Simulation summary

[TASK] PbMgSe2 [Amm2]: average electron effective mass = 0.18 m₀
[r²SCAN] trigonal CsK₂I₃ [P3̄m1]: average electron effective mass = 0.35 m₀
[LDA] Na2CdBr4 [Cmmm]: average electron effective mass = 0.32 m₀
[r²SCAN] hexagonal BaSn₃O₄ [P6̄2c]: average electron effective mass = 0.54 m₀